{"compound": "C₅H₇NO₃", "space_group": "#43", "method": "HSE06", "calculated band gap [eV]": 5.08}